{"formula": "gaseous SbO2Cl⁺", "case": "doublet, cation of: chlorodioxoantimony", "xc": "ωB97X-D3(BJ)", "highest O Hirshfeld spin population": 0.96, "Hirshfeld spin density on Cl": 0.01}
{"formula": "(2×2)-O_hcp/Ru(0001) at θ_O = 0.25", "case": "surface O atom (bonded to 2 Ru, and to Hf of the adsorbate; 0.5 Å above the adsorbate-free surface's top heavy atom) beside intact adsorbed HfBr4, surface concentration Γ = 0.99 nm⁻²", "xc": "r2SCAN+rVV10", "remark": "partly dissociated, with a bond stretched by over 18%; a bond of the surface opens", "d_min(O–Ru) [Å]": 2.14, "largest bonded O–Ru distance [Å]": 2.20, "oxygen–hafnium bond distance to the adsorbate [Å]": 1.92}
{"formula": "antimony–tantalum neutral-atom pair in isolation", "case": "lowest-energy state found, with respect to the isolated atoms", "xc": "scalar-relativistic LDA", "remark": "not checked against measurements; lacks spin-orbit coupling, which matters here", "pair potential V(r) at r = 1.8 Å [eV]": 6.154, "pair potential V(r) at r = 2 Å [eV]": -0.812, "pair potential V(r) at r = 2.2 Å [eV]": -3.613, "pair potential V(r) at r = 2.4 Å [eV]": -4.337}
{"formula": "amorphous In2O3", "case": "In atom (bonded to 4 O; 3.71 Å from the defect) at interstitial H (charge -1; as H on metal; nearest metals In at 1.8 Å, In at 2.0 Å, In at 3.1 Å, In at 3.4 Å and In at 3.4 Å)", "xc": "HSE06 on r2SCAN geometries", "remark": "such values missed their lab check, which had only other elements; a learned potential made the glass; usually not the lowest form at this charge; includes a lasting rearrangement of the glass", "¹¹⁵In quadrupole coupling C_Q (eQV_zz/h) [MHz]": 132}